In experiments on HgO (Pnma), the band gap is 2.19 eV (photoconductivity). rVV10 gives mercuric oxide (HgO) (space group No. 87) a computed band gap of 0.53 eV.